Calculated properties

Q: What does phonons alone in r²SCAN, at 300 K give for hexagonal ThCoSn (P-62m, #189)?
A: The electronic mean free path ℓ at room temperature calculated with r²SCAN is 8.7 nm.

Task: estimate the r2SCAN meta-GGA result for rhombohedral Sr2BiScO6 (R-3, #148) (remark: without LO-TO splitting).
Answer: highest Γ-point phonon frequency 714 1/cm

Q: What does r2SCAN meta-GGA give for cubic NaCaAlH6 (F-43m, #216)?
A: The total magnetic moment per atom is 0.00 μ_B/atom.

Q: What does r2SCAN meta-GGA give for cubic Ba2YPaO6 (Fm-3m, #225)?
A: The heat of formation is -3.61 eV atom⁻¹.

Task: estimate the r2SCAN meta-GGA result for tetragonal CsBrF (I4/mmm, #139).
Answer: pressure coefficient of the mean refractive index 25.30 10⁻³ per GPa, max. stress optical coefficient (SOC) 31.09 per TPa, maximum acousto-optic figure of merit M2 for longitudinal waves 24.06 10⁻¹⁵ s³/kg and Brillouin figure (n⁷p²/ρv)_max 442.7 10⁻⁹ m² s/kg

Task: estimate the anisotropic Eliashberg theory in PBEsol result for rhombohedral Sc2Be2P3 (R-3m, #166).
Answer: critical temperature within the anisotropic Migdal–Eliashberg formalism 0.0 K

Task: estimate the HSE06 with spin-orbit coupling result for La2Bi3Te3I9 (Cm).
Answer: HSE06 lowest direct band gap minus fundamental band gap, both including spin–orbit coupling 0.04 eV

Task: estimate the isotropic Eliashberg theory in PBEsol result for Tl5Se3 (R-3m).
Answer: isotropic Eliashberg Tc 0.8 K

Task: estimate the HSE06 hybrid DFT result for PbFCl-type calcium hydride chloride (P4/nmm, #129).
Answer: theoretical minimum direct energy gap 4.96 eV

Q: What does rev-vdW-DF2 give for rhombohedral strontium subnitride (R-3m, #166)?
A: The heat of formation is -0.68 eV atom⁻¹.

Task: estimate the r²SCAN, averaged at 300 K result for orthorhombic BaGaSbO (Pmn21, #31).
Answer: direction-averaged hole mass 0.28 m_e

Task: estimate the phonons alone in r²SCAN, at 300 K result for hexagonal ThCd3 (P63/mmc, #194).
Answer: electronic mean free path ℓ at room temperature calculated with r²SCAN 5.7 nm

Q: What does r²SCAN+rVV10 give for tetragonal In2ZrBr6 (P4/mnc, #128)?
A: The total magnetic moment per atom is 0.00 μ_B/atom.

Q: What does r²SCAN+rVV10 give for Cs2AgHgBr6 (I4/mmm)?
A: The theoretical Eg is 0.00 eV.

Q: What does HSE06+D3 give for SnS (Pmn21)?
A: The total magnetic moment per atom is 0.00 μ_B/atom.

Task: estimate the a calculation of effective masses (r²SCAN on HSE06+D3's structure, without spin-orbit coupling) result for SnGeI4 (P2/c).
Answer: direction-averaged hole mass 0.90 m_e, electron DOS mass 0.41 m_e, minimum directional electron effective mass 0.25 m_e, largest principal value of the conduction-band effective mass tensor 1.39 m_e, energy separation to the next conduction band at the CBM 0.50 eV and valence-band DOS effective mass 2.15 m_e